crystal & symmetry & case & method & remark & QE at 193 nm [%] & η × f_3dB [GHz] \\
\hline
BaSi4O9 & P321 & wavelength: 193, thickness: 2000, diameter: 50, bias: 3, gap: HSE06, bands: semilocal, hole mobility: 1.3 & a photodiode's simulation (drift-diffusion from r²SCAN and HSE06, with an input set by hand) & with an input set by hand & 0.00 & 0.00 \\